First-principles data

We ran r2SCAN on CuGeTeCl (space group P3m1) and found that its calculated smallest direct band-gap energy E_g,dir is 1.28 eV.

When TcCl4 (space group Pbca) is calculated with r²SCAN+rVV10, the ΔE_f is -1.04 eV atom⁻¹.